r²SCAN run on tetragonal Cu3SnO4 (space group I-42m) finished: spin stiffness D = 504 meV Å², micromagnetic exchange constant = 2.1 pJ/m
DD-RSH-CAM run on marcasite FeS2 (space group Pnnm), F_{S} defect finished: acceptor ionization energy (1-/0) = 1.72 eV, trap depth E_c − E_t (1-/0) = 0.45 eV
r²SCAN run on tetragonal Pt6AgZn (space group P4/mmm) finished: main component V_zz of the EFG tensor at Ag = 0.17 ×10²¹ V/m²
r2SCAN with HSE06 band edges run on hexagonal Sr4Ta2O9 (space group P63/m), W_{Ta} defect finished: full width at half maximum of the emission band at 300 K for hole capture at charge 0 = 0.71 eV
r²SCAN run on orthorhombic NbW5 (space group Cmmm) finished: minimum principal-axis bare plasma energy ħω_p,min = 6.74 eV, lowest bulk plasmon energy = 15.32 eV
r²SCAN run on NiPt2Sn8 (space group P-1) finished: main component V_zz of the EFG tensor at Pt = 10.2 ×10²¹ V/m², asymmetry parameter of the electric field gradient at Pt = 0.19
HSE06 run on β-Ga2O3, V_{O}-Hf_{Ga} finished: binding energy of the complex for Hf_{Ga}¹⁺ + V_{O}⁰ ⇌ (Hf_{Ga}–V_{O})¹⁺ (energy released on pairing) = -0.56 eV
r2SCAN with spin–orbit coupling run on orthorhombic VCr2Mn (space group Immm) finished: magnetocrystalline anisotropy K = 0.14 MJ/m³, magnetocrystalline anisotropy (MCA) = 0.011 meV per magnetic atom
r2SCAN with spin–orbit coupling run on trigonal PbMnIrO6 (space group P-31c) finished: orbital moment μ_L of Mn for spins parallel to the c axis = -0.026 μ_B, orbital moment μ_L of Ir for spins parallel to the c axis = -0.028 μ_B, orbital moment μ_L of O for spins parallel to the c axis = 0.014 μ_B, Ir orbital moment for magnetization along [1 −1 0] = 0.013 μ_B, O orbital moment for magnetization along [1 −1 0] = 0.009 μ_B
r²SCAN run on tetragonal Ti5CrMn4 (space group P4/mmm) finished: magnetic moment per atom = 0.24 μB per atom
r²SCAN run on tetragonal CaMgAu (space group I4/mmm) finished: main component V_zz of the EFG tensor at Au = -4.74 ×10²¹ V/m², asymmetry parameter of the electric field gradient at Au = 0.00, magnitude of the Au quadrupole coupling constant = 62.7 MHz, highest-frequency Au NQR line = 31.4 MHz
r²SCAN run on cubic MgPt6Cu (space group Fm-3m) finished: main component V_zz of the EFG tensor at Pt = 9.17 ×10²¹ V/m², asymmetry parameter of the electric field gradient at Pt = 0.91
r2SCAN with spin–orbit coupling run on monoclinic BiFe2GaO6 (space group C2/c) finished: Fe orbital moment for magnetization along [302] = 0.017 μ_B, m_orb(Fe) for M ∥ b = 0.016 μ_B
r²SCAN run on amorphous In–Ge–Te–Se (13 at.% In, 48 at.% Ge, 12 at.% Te and 27 at.% Se) (remark: a learned potential made the glass) finished: total dielectric constant (electronic + ionic) = 24.530
r2SCAN with spin–orbit coupling run on tetragonal FeNiIr4Ga2 (space group P4/mmm) finished: orbital moment μ_L of Fe for spins parallel to the c axis = 0.087 μ_B, orbital moment μ_L of Ni for spins parallel to the c axis = -0.005 μ_B, orbital moment μ_L of Ir for spins parallel to the c axis = 0.075 μ_B, orbital contribution to the Fe magnetic moment with spins oriented along the a axis = 0.072 μ_B, orbital contribution to the Ni magnetic moment with spins oriented along the a axis = -0.003 μ_B, orbital contribution to the Ir magnetic moment with spins oriented along the a axis = 0.073 μ_B
r2SCAN+rVV10 run on monoclinic AuIrTe4 (space group P2/m) finished: main component V_zz of the EFG tensor at Au = 26.5 ×10²¹ V/m², asymmetry parameter of the electric field gradient at Au = 0.26, magnitude of the Au quadrupole coupling constant = 350 MHz, highest-frequency Au NQR line = 177 MHz, main component V_zz of the EFG tensor at Ir = 7.77 ×10²¹ V/m², asymmetry parameter of the electric field gradient at Ir = 0.30